We ran HSE06 on a neutral W-site vacancy (12-fold site) in a sheet of WSTe (36-site supercell) and found that its E_vac − E_CBM is 4.55 eV.
We ran r²SCAN+SOC on the (110) surface of AuCu4 (I4/m) (12.4 Å film) (remark: doubtful: it includes the strain energy of another functional's geometry) and found that its surface energy γ is 1.72 J/m^2. Experiment gives Cu0.8Au0.2 (alloy) a mean surface energy of 1.16 J/m² (1123 K).
We ran LDA (VWN) on the titanium tin sulfide TiSn₂S₆ (P-31m, no. 162) (remark: doubtful: it includes the strain energy of another functional's geometry) and found that its mixing energy relative to SnS₂ and TiS₂ in the P-3m1 structure is 94.06 meV per atom.
When ordered Zn₀.₃Cd₀.₁Hg₀.₆S₀.₄Te₀.₆ (Pm, no. 6) is calculated with Stillinger-Weber (force field), the mean atomic volume is 27.9 Å³/atom.
When TiNb₂Mo₃ intermetallic (P4/mmm, no. 123) is calculated with r²SCAN, the electronic DOS in a window of about ±0.4 eV centered on the Fermi energy is 1.027 states/eV per atom.
We ran PBEsol on ordered Zr₀.₅Ti₀.₅NH (P4mm, no. 99) and found that its mean atomic volume is 10.3 Å³/atom.
When a N-on-O substitution in scandium zinc oxide Sc₃ZnO (Pm-3m, no. 221) (on 1 of 7 sublattice sites) is calculated with PBEsol, the electronic DOS in a window of about ±0.4 eV centered on the Fermi energy is 0.500 states/eV per atom.
We ran r²SCAN on ordered Sn₀.₂₅Ge₀.₂₅Si₀.₅O₂ (Pm, no. 6) and found that its mean atomic volume is 9.2 Å³/atom.
When a Ti-on-Hf substitution in hafnium telluride HfTe₃ (P2₁/m, no. 11) (on 1 of 8 sublattice sites) is calculated with r²SCAN+D3(BJ), the a is 5.879 angstrom, the length of lattice vector b is 3.893 angstrom, the cell length c is 10.16 angstrom, the mean dopant–neighbour distance over the 8 closest atoms is 2.934 angstrom and the volumetric strain based on volume per atom is -0.737 %.
When the lanthanum palladium boride La₂Pd₆B (P-3m1, no. 164) is calculated with SevenNet-0 (machine-learned potential), the lowest zone-center optical phonon frequency (negative if imaginary) is 47.58 cm⁻¹.
When a neutral Sn-on-Co antisite in CoZnSnO4 (Imma) (28-atom cell) is calculated with PBE0 (remark: doubtful: the moment doesn't fit the electron count, so bands are partly filled on this k-mesh), the net spin magnetization integrated over the cell is 7.75 μ_B and the largest on-site spin moment is 2.634 μ_B.
We ran PBEsol on a neutral Zr-site vacancy (8-fold site) in zirconium lead arsenide Zr₅Pb₃As (P6₃/mcm, no. 193) (36-site supercell) and found that its electronic DOS in a window of about ±0.4 eV centered on the Fermi energy is 0.593 states/eV per atom.
We ran PBEsol on a Cd-on-Cu substitution in Ba₂CuZn intermetallic (P6₃/mmc, no. 194) (on 1 of 8 sublattice sites) and found that its electronic DOS in a window of about ±0.4 eV centered on the Fermi energy is 0.851 states/eV per atom.
When a Se-on-O substitution in strontium bismuth oxide SrBi₂O₆ (P-31m, no. 162) (on 1 of 18 sublattice sites) is calculated with PBEsol, the substitution energy is 2.25 eV.
We ran SevenNet-l3i5+D3(BJ) (machine-learned potential) on neutral S on the Sn site in palladium tin sulfide PdSnS₄ (C2/m, no. 12) (vs. pure elements, 36 atoms/cell) and found that its formation energy is 2.55 eV.
When a Pt-on-Ni substitution in hafnium nickel silicide HfNiSi₂ (P4/nmm, no. 129) (on 1 of 8 sublattice sites) is calculated with LDA (remark: doubtful: it includes the strain energy of another functional's geometry), the substitution energy is 0.05 eV.